First-principles data

r2SCAN meta-GGA predicts that an antimony substitutional on selenium in N2 Se1 Th2 [No. 164] (1 out of 6) has a net spin moment of the cell of 1 μB.
HSE06 hybrid DFT predicts that zinc peroxide(1 1 0) surface [No. 205] (5.2 Å thick) has an electron affinity of 3.37 eV.
SCAN+rVV10 predicts that the (0001) surface of Ni3Fe [P63/mmc] (8.0 Å film) has a work function of 5.19 eV.
r2SCAN meta-GGA gives Al substituting for Pt in YPt2B [P3212] (1 in 18) (remark: doubtful) a substitution energy of 2.31 eV.
PET-OMat-S (machine-learned potential) gives a lead substitutional on magnesium in Ba1 Ge2 Mg2 [No. 139] (1 out of 10) a substitution energy of 0.94 eV.
HSE06 hybrid DFT gives In2 O7 Ti2 [No. 12] a shortest distance between two atoms of 1.791 Å.
r2SCAN meta-GGA gives Al2 Fe1 Rh1(1 1 0) surface [No. 123] (8.2 Å thick) a density of states within about 0.2 eV of the Fermi level of 0.432 states/eV per atom, a spin polarisation near the Fermi level of -0.15 % and a largest spin moment on one atom of 2.568 μB.
DFT (PBEsol) predicts that a manganese substitutional on nickel in As1 Mg2 Ni3 [No. 166] (1 out of 12) has a density of states within about 0.4 eV of the Fermi level of 0.505 states/eV per atom, a spin polarisation near the Fermi level of -2.70 %, a net spin moment of the cell of 2.373 μB and a largest spin moment on one atom of 2.542 μB.
r2SCAN+SOC gives a neutral vacant gallium site (12-fold site) in Ga5 Rh2 [No. 2] (28-atom host supercell) a density of states within about 0.4 eV of the Fermi level of 0.238 states/eV per atom.
mBEEF gives Hf3 S5 Te1 [No. 157] (remark: doubtful: it includes the strain energy of another functional's geometry) a formation energy of -1.57 eV per atom.
MACE-MPA-0 (machine-learned potential) predicts that Pt8Zn4SiGe3 [Cm] has a bulk modulus of 100 GPa.
r2SCAN meta-GGA predicts that Ge3 Ni1 Ti4 [No. 140] has a magnetic moment of 0.41 μB per atom.